Within harmonic transition-state theory on RPBE//rev-vdW-DF2, the reaction Ni(CH3NC(CH2)NCH3)(Me-amd)* → Ni(Me-amd)* + CH3NC(CH2)NCH3* on Si-terminated NiSi2(111) (Me-amd: N,N'-dimethylacetamidinate) is found to have a log10 of the forward rate constant in s⁻¹ (200 °C) of 10.5, a log10 of the forward rate constant in s⁻¹ (300 °C) of 10.8, a log10 of the forward rate constant in s⁻¹ (400 °C) of 11.0 and a log10 of the backward rate constant in s⁻¹ (300 °C, per site at unit coverages) of 0.6.